First-principles data

1. AgBiP$_2$Se$_6$ monolayer isostructural with monolayer CuInP$_2$S$_6$, relaxed from a polar start, dipole pointing up: r²SCAN (remark: the same calculation in r2SCAN+rVV10 missed its lab check; it has no polar well) height of the mobile cation above the layer's middle 0.08 Å
2. hydroxylated monoclinic HfO2(-111), with 2.3 terminal OH and 2.3 bridging OH per nm², band of the rock of CH3 bonded to Si (the 3rd highest in wavenumber of 3 such; one mode per cell) at the reacting site after the step O-H* + SiMe3Cl → O-SiMe3* + HCl, 1.3 nm² cell: rev-vdW-DF2 (remark: such values missed their lab check in r2SCAN+rVV10; the product may have lower forms) harmonic wavenumber 657 cm-1